First-principles data

crystal; case; functional; remark; result
a-HfO2 with a surface OH coverage of 6.7 per nm²; "HfCl4 adsorbed on a full inhibitor layer of (dimethylamino)trimethylsilane (bound by SiMe3(NMe2) + H* → SiC3H9* + C2H7N; 2.5 per nm²), in-plane cell area 1.19 nm²"; transition-state theory on ωB97M-V//r2SCAN+rVV10; "not checked against measurements; one patch of a glass that a learned potential made; with estimated vibrations"; "Arrhenius E_a for molecular desorption at 250 °C 1.57 eV; decadic logarithm of the molecular desorption rate constant in s⁻¹ at 150 °C 0.2; decadic logarithm of the molecular desorption rate constant in s⁻¹ at 250 °C 3.8; decadic logarithm of the molecular desorption rate constant in s⁻¹ at 350 °C 6.2"
amorphous Al2O3 with 7.2 F per nm²; RuO4 adsorbed, 1.11 nm² cell; transition-state theory on r2SCAN+rVV10; "not checked against measurements; one patch of a glass that a learned potential made; the slab has a lower form"; "Arrhenius E_a for molecular desorption at 250 °C 0.83 eV; base-10 logarithm of the Arrhenius A factor for non-dissociative desorption in s⁻¹ at 250 °C 16.0; decadic logarithm of the molecular desorption rate constant in s⁻¹ at 150 °C 6.1; decadic logarithm of the molecular desorption rate constant in s⁻¹ at 250 °C 8.0; decadic logarithm of the molecular desorption rate constant in s⁻¹ at 350 °C 9.3; decadic logarithm of the molecular desorption rate constant in s⁻¹ at 450 °C 10.2"
a-Ta2O5 with a surface OH coverage of 4.7 per nm²; "H2O adsorbed on a full inhibitor layer of (dimethylamino)trimethylsilane (bound by SiMe3(NMe2) + H* → SiC3H9* + C2H7N; 3.9 per nm²), in-plane cell area 1.27 nm²"; transition-state theory on rev-vdW-DF2//r2SCAN+rVV10; "r2SCAN+rVV10 missed its lab check on layers' densities and losses; one patch of a glass that a learned potential made; the slab has a lower form"; "Arrhenius E_a for molecular desorption at 250 °C 0.55 eV; decadic logarithm of the molecular desorption rate constant in s⁻¹ at 150 °C 9.9; decadic logarithm of the molecular desorption rate constant in s⁻¹ at 250 °C 11.1; decadic logarithm of the molecular desorption rate constant in s⁻¹ at 350 °C 12.0; decadic logarithm of the molecular desorption rate constant in s⁻¹ at 450 °C 12.6"
clean TiN(100); "TiCl4 adsorbed on a full inhibitor layer of acetic acid (bound by AcOH → C2H3O2* + ½ H2; 5.6 per nm²), in-plane cell area 1.78 nm²"; transition-state theory on rev-vdW-DF2//r2SCAN+rVV10; "not checked against measurements; the adsorbed precursor is ionized, so this holds only at about one per cell; with estimated vibrations"; "Arrhenius E_a for molecular desorption at 250 °C 0.47 eV; decadic logarithm of the molecular desorption rate constant in s⁻¹ at 150 °C 10.6; decadic logarithm of the molecular desorption rate constant in s⁻¹ at 250 °C 11.7; decadic logarithm of the molecular desorption rate constant in s⁻¹ at 350 °C 12.4"
amorphous Si3N4 with 4.3 NH2 and 4.3 NH per 100 Å² of surface; "MoCl5 adsorbed on a full inhibitor layer of HCOOH (bound by HCOOH + NH2* → CHO2* + NH3; 4.3 per nm²), in-plane cell area 1.16 nm²"; transition-state theory on r2SCAN+rVV10; "not checked against measurements; one patch of a glass that a learned potential made; the slab has a lower form; with estimated vibrations"; "Arrhenius E_a for molecular desorption at 400 °C 1.09 eV; base-10 logarithm of the Arrhenius A factor for non-dissociative desorption in s⁻¹ at 400 °C 17.7; decadic logarithm of the molecular desorption rate constant in s⁻¹ at 250 °C 7.1; decadic logarithm of the molecular desorption rate constant in s⁻¹ at 400 °C 9.5; decadic logarithm of the molecular desorption rate constant in s⁻¹ at 550 °C 10.9"
clean (0001) facet of Ru; dicarbonyl(cyclopentadienyl)cobalt adsorbed, in-plane cell area 1.01 nm²; transition-state theory on rev-vdW-DF2//r2SCAN+rVV10; this method missed its lab check on desorption; "Arrhenius E_a for molecular desorption at 250 °C 3.31 eV; decadic logarithm of the molecular desorption rate constant in s⁻¹ at 150 °C -20.0; decadic logarithm of the molecular desorption rate constant in s⁻¹ at 250 °C -12.5; decadic logarithm of the molecular desorption rate constant in s⁻¹ at 350 °C -7.4; decadic logarithm of the molecular desorption rate constant in s⁻¹ at 450 °C -3.7"
clean (110) facet of Mo; "MoCl5 adsorbed on a full inhibitor layer of acetone (bound by acetone → C3H5O* + ½ H2; 4.6 per nm²), less one molecule per cell,, in-plane cell area 1.54 nm²"; transition-state theory on rev-vdW-DF2//r2SCAN+rVV10; "not checked against measurements; the inhibitors move aside, over an unknown barrier; with estimated vibrations"; "Arrhenius E_a for molecular desorption at 400 °C 4.12 eV; decadic logarithm of the molecular desorption rate constant in s⁻¹ at 250 °C -21.7; decadic logarithm of the molecular desorption rate constant in s⁻¹ at 400 °C -12.8; decadic logarithm of the molecular desorption rate constant in s⁻¹ at 550 °C -7.2"
a-SiO2 with a surface OH coverage of 4.1 per nm²; "bis(ethylcyclopentadienyl)ruthenium adsorbed on a full inhibitor layer of (3-aminopropyl)triethoxysilane (bound by APTES + H* → SiC7H18NO2* + C2H6O; 1.4 per nm²), less one molecule per cell,, in-plane cell area 1.45 nm²"; transition-state theory on ωB97M-V//r2SCAN+rVV10; "not checked against measurements; one patch of a glass that a learned potential made; the slab has a lower form; with estimated vibrations"; "Arrhenius E_a for molecular desorption at 250 °C 1.19 eV; decadic logarithm of the molecular desorption rate constant in s⁻¹ at 150 °C 4.1; decadic logarithm of the molecular desorption rate constant in s⁻¹ at 250 °C 6.8; decadic logarithm of the molecular desorption rate constant in s⁻¹ at 350 °C 8.6"
clean TiSi2(001) with the C54 structure; "tricarbonyl(trimethylenemethane)ruthenium adsorbed on a full inhibitor layer of 3-hexyne (bound by hexyne → C6H9* + H*; 2.6 per nm²), less one molecule per cell,, in-plane cell area 1.57 nm²"; transition-state theory on r2SCAN+rVV10; "not checked against measurements; the slab has a lower form; with estimated vibrations"; "Arrhenius E_a for molecular desorption at 250 °C 1.01 eV; base-10 logarithm of the Arrhenius A factor for non-dissociative desorption in s⁻¹ at 250 °C 19.2; decadic logarithm of the molecular desorption rate constant in s⁻¹ at 150 °C 7.2; decadic logarithm of the molecular desorption rate constant in s⁻¹ at 250 °C 9.5; decadic logarithm of the molecular desorption rate constant in s⁻¹ at 350 °C 11.0"
clean (111) facet of Cu; isopropoxodimethylaluminium adsorbed, in-plane cell area 0.88 nm²; transition-state theory on rev-vdW-DF2//r2SCAN+rVV10; this method missed its lab check on desorption; "Arrhenius E_a for molecular desorption at 250 °C 1.09 eV; decadic logarithm of the molecular desorption rate constant in s⁻¹ at 150 °C 5.3; decadic logarithm of the molecular desorption rate constant in s⁻¹ at 250 °C 7.8; decadic logarithm of the molecular desorption rate constant in s⁻¹ at 350 °C 9.5; decadic logarithm of the molecular desorption rate constant in s⁻¹ at 450 °C 10.7"
bare tetragonal W2N(001), of the β-Mo2N type; (dimethylamino)trimethylsilane adsorbed, in-plane cell area 1.46 nm²; transition-state theory on rev-vdW-DF2//r2SCAN+rVV10; "not checked against measurements; its electronic state is in doubt; the slab has a lower form"; "Arrhenius E_a for molecular desorption at 250 °C 1.36 eV; decadic logarithm of the molecular desorption rate constant in s⁻¹ at 150 °C 3.7; decadic logarithm of the molecular desorption rate constant in s⁻¹ at 250 °C 6.8; decadic logarithm of the molecular desorption rate constant in s⁻¹ at 350 °C 8.9; decadic logarithm of the molecular desorption rate constant in s⁻¹ at 450 °C 10.4"
clean (110) facet of W; "bis(diethylamino)silane adsorbed on a full inhibitor layer of aniline (bound by aniline → C6H6N* + ½ H2; 2.0 per nm²), in-plane cell area 1.48 nm²"; transition-state theory on r2SCAN+rVV10; "not checked against measurements; with estimated vibrations"; "Arrhenius E_a for molecular desorption at 250 °C 2.24 eV; base-10 logarithm of the Arrhenius A factor for non-dissociative desorption in s⁻¹ at 250 °C 20.5; decadic logarithm of the molecular desorption rate constant in s⁻¹ at 150 °C -6.2; decadic logarithm of the molecular desorption rate constant in s⁻¹ at 250 °C -1.1; decadic logarithm of the molecular desorption rate constant in s⁻¹ at 350 °C 2.3"
OH-terminated a-MoO3 (4.1 OH/nm²) as a model for molybdenum native oxide; "MoO2Cl2 adsorbed on a full inhibitor layer of butanethiol (bound by BuSH + OH* → C4H9S* + H2O; 4.1 per nm²), less one molecule per cell,, in-plane cell area 1.46 nm²"; transition-state theory on optB88-vdW//r2SCAN+rVV10; "not checked against measurements; one patch of a glass that a learned potential made; with estimated vibrations"; "Arrhenius E_a for molecular desorption at 400 °C 0.99 eV; decadic logarithm of the molecular desorption rate constant in s⁻¹ at 250 °C 7.5; decadic logarithm of the molecular desorption rate constant in s⁻¹ at 400 °C 9.7; decadic logarithm of the molecular desorption rate constant in s⁻¹ at 550 °C 11.0"
hydroxylated monoclinic ZrO2(-111), with 4.5 bridging OH per nm²; "MoO2Cl2 adsorbed on a full inhibitor layer of acetic acid (bound by AcOH + OH* → C2H3O2* + H2O; 4.5 per nm²), 1.33 nm² cell"; transition-state theory on r2SCAN+rVV10; "not checked against measurements; with estimated vibrations"; "Arrhenius E_a for molecular desorption at 400 °C 1.83 eV; base-10 logarithm of the Arrhenius A factor for non-dissociative desorption in s⁻¹ at 400 °C 18.7; decadic logarithm of the molecular desorption rate constant in s⁻¹ at 250 °C 1.0; decadic logarithm of the molecular desorption rate constant in s⁻¹ at 400 °C 4.9; decadic logarithm of the molecular desorption rate constant in s⁻¹ at 550 °C 7.4"
a-TiO2 with a surface OH coverage of 4.1 per nm²; "tricarbonyl(trimethylenemethane)ruthenium adsorbed on a full inhibitor layer of 3-hexyne (bound by hexyne + H* → C6H11*; 2.7 per nm²), less one molecule per cell,, in-plane cell area 1.46 nm²"; transition-state theory on r2SCAN+rVV10; "not checked against measurements; one patch of a glass that a learned potential made; with estimated vibrations"; "Arrhenius E_a for molecular desorption at 250 °C 0.60 eV; base-10 logarithm of the Arrhenius A factor for non-dissociative desorption in s⁻¹ at 250 °C 17.6; decadic logarithm of the molecular desorption rate constant in s⁻¹ at 150 °C 10.3; decadic logarithm of the molecular desorption rate constant in s⁻¹ at 250 °C 11.7; decadic logarithm of the molecular desorption rate constant in s⁻¹ at 350 °C 12.7"
amorphous WO3 with 4.1 OH/nm² (model of the native oxide on W); pyridine adsorbed, in-plane cell area 1.46 nm²; transition-state theory on rev-vdW-DF2//r2SCAN+rVV10; "not checked against measurements; one patch of a glass that a learned potential made"; "Arrhenius E_a for molecular desorption at 250 °C 0.96 eV; decadic logarithm of the molecular desorption rate constant in s⁻¹ at 150 °C 5.8; decadic logarithm of the molecular desorption rate constant in s⁻¹ at 250 °C 8.0; decadic logarithm of the molecular desorption rate constant in s⁻¹ at 350 °C 9.5; decadic logarithm of the molecular desorption rate constant in s⁻¹ at 450 °C 10.6"
model Ru native oxide: disordered RuO2 overlayer on Ru(0001), 3.8 OH per nm²; "MoCl5 adsorbed on a full inhibitor layer of bis(dimethylamino)dimethylsilane (bound by SiMe2(NMe2)2 + H* → SiC4H12N* + C2H7N; 1.9 per nm²), in-plane cell area 1.57 nm²"; transition-state theory on optB88-vdW//r2SCAN+rVV10; "not checked against measurements; its electronic state is in doubt; one patch of a glass that a learned potential made; the adsorbed precursor is ionized, so this holds only at about one per cell; with estimated vibrations"; "Arrhenius E_a for molecular desorption at 400 °C 0.90 eV; decadic logarithm of the molecular desorption rate constant in s⁻¹ at 250 °C 8.1; decadic logarithm of the molecular desorption rate constant in s⁻¹ at 400 °C 10.1; decadic logarithm of the molecular desorption rate constant in s⁻¹ at 550 °C 11.3"